DFT results

- a-In2O3, O atom (neighbours In at 2.11 Å (which has 5 O), In at 2.15 Å (5 O), In at 2.27 Å (6 O), In at 2.36 Å (6 O)), no defects, quench #1: r²SCAN ΔSCF (remark: not checked against measurements; a learned potential made the glass) core-level O 1s binding-energy shift (relative to its element's mean in the defect-free film) 0.09 eV
- amorphous InGaZnO4 (cooled at 270 K/ps), O atom (neighbours Ga at 1.84 Å (which has 4 O), Ga at 1.90 Å (5 O), In at 2.13 Å (4 O); 3.03 Å from the defect) at interstitial H (charge -1; as H on metal; nearest metals In at 1.7 Å, Zn at 3.0 Å, Ga at 3.2 Å, Zn at 3.4 Å and Zn at 3.5 Å): HSE06 ΔSCF on r²SCAN geometries (remark: not checked against measurements; a learned potential made the glass; usually not the lowest form at this charge; without the cell's charged background, about 0.2 eV higher per unit of positive charge) core-level O 1s binding-energy shift (relative to its element's mean in the defect-free film) -0.44 eV
- hydroxylated α-cristobalite SiO2(101) (single silanols, 4.9 OH/nm²), O atom (in C6H15HfO3; bonded to C and Hf; one of 3 alike) of the adsorbed product of the step O-H* + Hf(OEt)4 → O-Hf(OEt)3* + EtOH, coverage = 0.61/nm2: HSE06 ΔSCF on r²SCAN+rVV10 geometries (remark: not checked against measurements; the product may have lower forms) core-level O 1s binding-energy shift (relative to O bonded to C and Hf in gaseous Hf(OEt)4) 0.05 eV
- amorphous In-Ga-Zn oxide (In:Ga:Zn = 4:2:3), O atom (neighbours Ga at 1.92 Å (which has 4 O), Zn at 1.96 Å (3 O), Zn at 2.00 Å (4 O), Zn at 2.13 Å (4 O); 2.62 Å from the defect) at an O vacancy holding one H (charge +1; as H on metal; the missing O was bonded to 2 In and 2 Zn; nearest metals In at 2.0 Å, Zn at 2.2 Å, In at 2.3 Å, Zn at 2.6 Å and In at 3.4 Å): LAK ΔSCF on r²SCAN geometries (remark: not checked against measurements; a learned potential made the glass; without the cell's charged background, about 0.2 eV higher per unit of positive charge) core-level O 1s binding-energy shift (relative to its element's mean in the defect-free film) 0.53 eV